Simulation summary

r²SCAN run on Rh4GaAlSn2 in Pmmm, on the lattice of Co4GaAlSn2 (remark: without LO-TO splitting) finished: highest optical phonon frequency at Γ = 356 cm^-1